First-principles data

cobalt substituting for silicon at the Σ5 (210)[001] symmetric tilt grain boundary in fluorite NiSi$_{2}$, solute coverage of one atom per 1.30 nm² / RPBE (remark: not checked against measurements) / min E$_{seg}$ vs. substitutional solute in bulk NiSi$_{2}$ (E$_{seg}$ < 0: segregation favored) -0.58 eV